Compound	Case	Functional	Remark	Zn 2p3/2 binding energy (referenced to the vacuum level of the adsorbate-free surface, calibrated to one measured line) [eV]
bare amorphous InGaZnO4	surface Zn atom (bonded to 2 O, and to C of the adsorbate; 1.4 Å below the adsorbate-free surface's top heavy atom) beside the adsorbed product of the step AlMe2* → AlMe* + Me* (earlier: AlMe3 monomer dissociates at its bond to Me), coverage 0.86 per nm²	r²SCAN ΔSCF on r²SCAN+rVV10 geometries	its lab check passed, but had no case like this; one small patch, and a learned potential made the glass; its calibration, in a metal, may not carry over; the product may have lower forms	1027.49